{"formula": "TiN(111), with a full layer of O in the places of the next N, and H on one O in three, carrying the product of O-H* + WCl5 → O-WCl4* + HCl", "case": "reaction WCl4* + H2 → WHCl3* + HCl, 0.93 nm² cell, gas at 10 Pa", "xc": "transition-state theory on rev-vdW-DF2//r²SCAN+rVV10", "remark": "not checked against measurements; a lower path may exist; the precursor's own reaction is doubtful", "log₁₀ of the net reaction rate per surface site (s⁻¹) at 150 °C, side reactions ignored": -10.8, "log₁₀ of the net reaction rate per surface site (s⁻¹) at 250 °C, side reactions ignored": -8.1, "log₁₀ of the net reaction rate per surface site (s⁻¹) at 350 °C, side reactions ignored": -6.4, "log₁₀ of the net reaction rate per surface site (s⁻¹) at 450 °C, side reactions ignored": -5.1}
{"formula": "bare Cu(111)", "case": "reaction [C2H4S2]H* + Ru(EtCp)2 → [C2H4S2]Ru(EtCp)* + EtCpH (Ru(EtCp)2 = bis(ethylcyclopentadienyl)ruthenium) at a full inhibitor layer of 1,2-ethanedithiol (bound by ethanedithiol → C2H5S2* + ½ H2; 6.1 per nm²), less one molecule per cell,, 1.48 nm² cell, gas at 10 Pa", "xc": "transition-state theory on optB88-vdW//r²SCAN+rVV10", "remark": "not checked against measurements; a higher saddle may lie on the way; an unconfirmed saddle; the product can fall back, so it assumes a further step that takes 1 s; the reference layer relaxed to a lower form; with estimated vibrations", "log₁₀ of the net reaction rate per surface site (s⁻¹) at 150 °C, side reactions ignored": -3.0, "log₁₀ of the net reaction rate per surface site (s⁻¹) at 250 °C, side reactions ignored": -5.0, "log₁₀ of the net reaction rate per surface site (s⁻¹) at 350 °C, side reactions ignored": -6.1}
{"formula": "bare (0001) face of ruthenium", "case": "reaction [C2H3O2]* + Ru(PhEt)(Et-chd) → [C2H3O2]Ru(PhEt)* + Et-chd (Ru(PhEt)(Et-chd) = (1-ethyl-1,4-cyclohexadiene)(ethylbenzene)ruthenium) at a full inhibitor layer of acetic acid (bound by AcOH → C2H3O2* + ½ H2; 7.6 per nm²), less one molecule per cell,, 1.57 nm² cell, gas at 10 Pa", "xc": "transition-state theory on rev-vdW-DF2//r²SCAN+rVV10", "remark": "not checked against measurements; from a constrained structure, not a true saddle; with estimated vibrations", "log₁₀ of the net reaction rate per surface site (s⁻¹) at 150 °C, side reactions ignored": -26.1, "log₁₀ of the net reaction rate per surface site (s⁻¹) at 250 °C, side reactions ignored": -21.2, "log₁₀ of the net reaction rate per surface site (s⁻¹) at 350 °C, side reactions ignored": -17.8}
{"formula": "a-SiO2 with an OH site density of 4.1 sites/nm²", "case": "reaction [C8H17O3P]H* + MoO2Cl2 → [C8H17O3P]MoO2Cl* + HCl at a full inhibitor layer of octylphosphonic acid (bound by OctPO3H2 + OH* → PC8H18O3* + H2O; 4.1 per nm²), 1.45 nm² cell, gas at 10 Pa", "xc": "transition-state theory on ωB97M-V//r²SCAN+rVV10", "remark": "not checked against measurements; a chelated product may be lower; an unconfirmed saddle; one patch of a glass that a learned potential made; the separated products may be too high; the slab has a lower form; with estimated vibrations", "log₁₀ of the net reaction rate per surface site (s⁻¹) at 250 °C, side reactions ignored": -4.1, "log₁₀ of the net reaction rate per surface site (s⁻¹) at 400 °C, side reactions ignored": -3.2, "log₁₀ of the net reaction rate per surface site (s⁻¹) at 550 °C, side reactions ignored": -2.6}